Simulation summary

* C2H8N6NiS2 (space group P2_1/c, #14), at 4 GPa: r2SCAN+rVV10 (remark: doubtful: the result may have an error that comes from the set-up or the analysis) average electron effective mass 2.98 m0
* Mg2Zn3S2Te3 (space group R3m, #160): DFT (LDA) average electron effective mass 0.16 m0
* C3H9ClSi (space group P2_1/m, #11), +3.6% shear strain between [001] and [010]: DFT (r2SCAN) average electron effective mass 0.54 m0
* MgTl2CdF6 (magnesium thallium cadmium fluoride) (space group P4/mmm, #123), at 3 GPa: DFT (r2SCAN) average electron effective mass 0.46 m0
* CaP2O4 (space group I4/mmm, #139): hybrid DFT (HSE06) average electron effective mass 0.32 m0
* Ga2SeSTe (space group Cc, #9), +1.5% shear strain between [010] and [001]: DFT (PBEsol) (remark: doubtful) average electron effective mass 0.35 m0
* LuGaH4F2 (space group I4/mmm, #139): DFT (r2SCAN) (remark: doubtful) average electron effective mass 0.41 m0
* C2H4N2O2 (space group P2_1/c, #14), at 3 GPa: HSE06+D3 average electron effective mass 1.11 m0